rutile RhO₂; LDA; density of states within about 0.2 eV of the Fermi level: 0.573 states/eV per atom
inverse perovskite Sc₃InN, -1.5% (001) biaxial strain; r2SCAN+SOC; density of states within about 0.2 eV of the Fermi level: 0.446 states/eV per atom
TiW in R3̄m, No. 166; PBE; density of states within about 0.2 eV of the Fermi level: 1.497 states/eV per atom; mean Fermi velocity: 3.744 10⁵ m/s
Hf₂S₂SeTe in P3m1, No. 156; PBE+D3(BJ); density of states within about 0.2 eV of the Fermi level: 0.362 states/eV per atom
Ga2NAs in P3m1, -1% biaxial strain in the (10-10) plane; PBE; density of states within about 0.2 eV of the Fermi level: 0.139 states/eV per atom; energy relative to the unstrained cell: 1.857 meV/atom; mean in-plane stress, positive in tension: -1.657 GPa
Fe2OSe in R-3m; PBEsol (remark: not the ground state); density of states within about 0.2 eV of the Fermi level: 0.879 states/eV per atom; mean Fermi velocity: 2.315 10⁵ m/s; spin polarisation near the Fermi level: -43.20 %; largest spin moment on one atom: 2.912 μB
Ge₂SbGaTe₅ in P3m1, No. 156, -1% (0001) biaxial strain; TPSS; density of states within about 0.2 eV of the Fermi level: 0.302 states/eV per atom
Ru₃Ge in Pm3̄m, No. 221; PBE+rVV10L; density of states within about 0.2 eV of the Fermi level: 1.727 states/eV per atom; mean Fermi velocity: 2.504 10⁵ m/s; spin polarisation near the Fermi level: -4.98 %
Au₄Ge₃ in R3̄m, No. 166; PBE+D3 (remark: doubtful: it relaxed to a cell whose proportions differ from the given one's by over 8%); density of states within about 0.2 eV of the Fermi level: 0.399 states/eV per atom
Mn₆Cu₂CO in P4/mmm, No. 123; r2SCAN; density of states within about 0.2 eV of the Fermi level: 0.315 states/eV per atom; spin polarisation near the Fermi level: -15.57 %; largest spin moment on one atom: 3.584 μB
ZrWSi₄ in F222, No. 22; PBEsol; density of states within about 0.2 eV of the Fermi level: 0.305 states/eV per atom
Mn₂NiCu in R3m, No. 160; r2SCAN+rVV10; density of states within about 0.2 eV of the Fermi level: 1.189 states/eV per atom; mean Fermi velocity: 2.473 10⁵ m/s